divanadium nitride (P-31m, no. 162), interstitial Mo diffusion by PBEsol on r2SCAN geometries (remark: not checked against measurements) -> in-plane migration barrier, (001) plane 1.18 eV, Em (3D) 1.43 eV, solution energy at the highest saddle point, relative to bulk Mo 7.56 eV
niobium disilicide (P6222, no. 180), Rh diffusion via vacancies, substitutional on the Nb site, paired with V_Nb by r²SCAN (remark: not checked against measurements; an upper bound; activation energies built on it missed their lab check) -> diffusion barrier along [001] 4.92 eV, upper-bound activation energy for migration in three dimensions 5.11 eV, peak energy of the highest impurity–vacancy exchange step, measured from the most strongly bound impurity–vacancy pair 4.09 eV
diffusion of the pair of substitutional Mo and a vacancy on Si sites in bulk MnP-type NiSi by GGA-PBEsol (remark: not checked against measurements) -> migration barrier Em 1.37 eV
TaB2 (P6/mmm), Mg migration by the vacancy mechanism, on Ta's site, paired with a vacancy of Ta by r²SCAN (remark: not checked against measurements; the ideal crystal is unstable in this method; a structure wasn't relaxed in its final electronic state; activation energies built on it missed their lab check) -> in-plane migration barrier, (001) plane 6.45 eV, upper-bound activation energy for migration in three dimensions 8.65 eV, peak energy of the highest impurity–vacancy exchange step, measured from the most strongly bound impurity–vacancy pair 3.00 eV